First-principles data

Compound, System, Method, Remark, Result
In₂O₃ with an amorphous structure, "In atom (bonded to 6 O; 2.52 Å from the defect) at an O vacancy holding one H (charge +1; as H on metal; the missing O was bonded to 4 In; nearest metals In at 2.3 Å, In at 2.4 Å, In at 2.5 Å, In at 2.5 Å and In at 3.0 Å)", LAK on r2SCAN geometries, "such values missed their lab check, which had only other elements; a learned potential made the glass", indium-115 quadrupolar coupling C_Q 172 MHz
a-In-Zn-O (cation ratio In:Zn = 2:1), "In atom (neighbours O at 2.16, 2.23, 2.23, 2.27 and 2.31 Å; H at 1.86 Å; nearest metal Zn at 3.19 Å; 1.86 Å from the defect) at an O vacancy holding two H (charge +2; as one H on metal and a hydroxyl; the missing O was bonded to 2 In and 2 Zn; nearest metals Zn at 2.2 Å, In at 2.2 Å, Zn at 2.3 Å, In at 2.6 Å and In at 2.9 Å)", r2SCAN meta-GGA, "such values missed their lab check, which had only other elements; a learned potential made the glass; includes a lasting rearrangement of the glass", indium-115 quadrupolar coupling C_Q -181 MHz; EFG asymmetry parameter η 0.83
a-In-Ga-O (cation ratio In:Ga = 1:2), "In atom (bonded to 5 O; 3.91 Å from the defect) at an O vacancy (charge +2; the missing O was bonded to 1 In and 2 Ga; nearest metals Ga at 1.8 Å, In at 2.1 Å, Ga at 2.6 Å, Ga at 3.2 Å and In at 3.3 Å)", r2SCAN meta-GGA, "such values missed their lab check, which had only other elements; a learned potential made the glass; includes a lasting rearrangement of the glass", indium-115 quadrupolar coupling C_Q -149 MHz; EFG asymmetry parameter η 0.46
"In-Ga-Zn oxide (amorphous, 3:2:1 metal atomic ratio)", "In atom (bonded to 5 O at 2.12 to 2.37 Å), defect-free, melt-quenched sample 6", HSE06 on r2SCAN geometries, "such values missed their lab check, which had only other elements; a learned potential made the glass; the sign means little, as η is near 1", indium-115 quadrupolar coupling C_Q -178 MHz